Simulation summary

Li$_{3}$ZnGa$_{2}$AlS$_{7}$ in #1; HSE06; calculated electronic band gap: 3.91 eV
K$_{6}$Na$_{3}$Al$_{3}$Sb$_{2}$As$_{4}$ in #72; r²SCAN+rVV10; net magnetic moment μ: 0.00 μ_B/atom
CrB-type NbB(111) surface; r2SCAN; adsorption energy of intact NH$_{3}$ (r²SCAN): -1.23 eV
Cu$_{2}$RuO$_{5}$ in #107; r²SCAN+U+rVV10; layer exfoliation energy: 11.6 meV Å⁻²; exfoliation energy E$_{exf}$ (dispersion term omitted): 2.7 meV Å⁻²
ZrSn$_{3}$O$_{8}$(100) surface in #65; r2SCAN; surface energy γ: 1.39 J/m2
InGaTe$_{2}$ in #164; HSE06; calculated electronic band gap: 0.87 eV
ZrGa$_{2}$Al in #164; r2SCAN; formation energy from the elements: -0.48 eV atom⁻¹
NaSi19C18H15 in P1; r2SCAN; bulk modulus B$_{0}$: 49 GPa